Compound & Space group & Case & Functional & Remark & Substitution energy [eV] \\
\hline
LaRu2P2 & I4/mmm & Cu substituting for Ru, 1 in 10 & PBEsol & - & 1.54 \\
Ti$_{8}$N$_{5}$ & P-4m2 & point defect C$_\text{N}$ (site 2 of 4), site fraction 1/10 & SevenNet-l3i5 (machine-learned potential) & - & 2.47 \\
MgAg$_{2}$ & Immm & point defect Cu$_\text{Mg}$, site fraction 1/9 & r²SCAN & doubtful: it includes the strain energy of another functional's geometry & 0.88 \\
SrMg$_{2}$FeH$_{8}$ & P-3m1 & point defect Bi$_\text{Mg}$, site fraction 1/6 & PW91 & doubtful: it includes the strain energy of another functional's geometry & 3.94 \\
Cu2ClBr & P42cm & Ag substituting for Cu, 1 in 16 & SevenNet-l3i5+D3(BJ) (machine-learned potential) & - & 0.05 \\
SnSi$_{2}$CGe$_{2}$ & P1 & point defect Al$_\text{Sn}$ (next to 2 C and 2 Ge), site fraction 1/6 & PET-OMAD-S (machine-learned potential) & - & -0.84 \\
ordered Cd$_{0.5}$Zn$_{0.5}$S & P-4m2 & point defect Bi$_\text{Cd}$, (001)-oriented, in-plane biaxial strain of -1.5%, 1 of 8 sites doped & PBE & - & 2.58 \\
Cd$_{2}$SnGeO$_{6}$ & R3 & point defect Sb$_\text{Ge}$, site fraction 1/4 & SevenNet-l3i5 (machine-learned potential) & - & 0.43 \\